Calculated properties

Q: What does DFT-r2SCAN give for Ga<sub>2</sub>O<sub>7</sub>SiSr<sub>2</sub> (No. 4)?
A: The average partial charge on strontium by Bader partitioning is 1.66 e, the average partial charge on gallium by Bader partitioning is 1.91 e, the average partial charge on silicon by Bader partitioning is 3.30 e and the average partial charge on oxygen by Bader partitioning is -1.49 e.

Task: estimate the DFT-r2SCAN result for FePdCu (C2/m).
Answer: average partial charge on iron by Bader partitioning 0.55 e, average partial charge on palladium by Bader partitioning -0.52 e and average partial charge on copper by Bader partitioning -0.03 e

Task: estimate the DFT-r2SCAN result for P<sub>2</sub>W (No. 12).
Answer: average partial charge on tungsten by Bader partitioning 1.04 e and average partial charge on phosphorus by Bader partitioning -0.52 e

Q: What does r²SCAN+rVV10 give for Ba4CuInS6 (P21/c)?
A: The average partial charge on barium by Bader partitioning is 1.47 e, the average partial charge on copper by Bader partitioning is 0.40 e, the average partial charge on indium by Bader partitioning is 1.23 e and the average partial charge on sulfur by Bader partitioning is -1.25 e.